DFT results

Compound; System; Functional; Remark; Result
a free-standing (201) film of 7 cation layers cut from antipolar orthorhombic (Pbca) HfO2; indexed on a 10.0 × 5.2 × 5.0 Å cell, bare; r2SCAN+rVV10; "not checked against measurements; the k-mesh can miss a band edge"; "IP (average of both sides) 6.12 eV; electron affinity χ (two-surface average) 1.85 eV; theoretical bandgap energy (counting any surface states) 4.3 eV"
a free-standing (001) film of 6 cation layers cut from polar orthorhombic (Pca21) Hf0.5Zr0.5O2; polar axis c, Hf and Zr in alternate planes, with 3 H2O taken up on each face and 1 × (H⁺ taken off on the positive face and H⁺ added on the negative face) per 26 Å² cell; HSE06 on r2SCAN+rVV10 geometries; "not checked against measurements; some molecules are loosely bound and turn easily; sensitive to the arrangement of H; the k-mesh can miss a band edge"; "ionisation energy of the positively polarised face 7.13 eV; ionisation energy at the polarisation's negative face 6.07 eV; EA of the positively polarized surface 1.71 eV; electron affinity χ of the negatively poled surface 0.65 eV; theoretical bandgap energy (counting any surface states) 5.4 eV"
Pca2_1 ZrO2 (111) slab in vacuum (5 cation layers); polar axis: c, cell area: 46 Å², adsorbed H2O: 2 per face, H⁺ moved from positive to negative face: 1; one-shot HSE06 on r2SCAN+rVV10 orbitals and geometries; "not checked against measurements; sensitive to the arrangement of H; the k-mesh can miss a band edge"; "ionisation energy of the positively polarised face 6.93 eV; ionisation energy at the polarisation's negative face 7.40 eV; EA of the positively polarized surface 1.33 eV; electron affinity χ of the negatively poled surface 1.80 eV; theoretical bandgap energy (counting any surface states) 5.6 eV"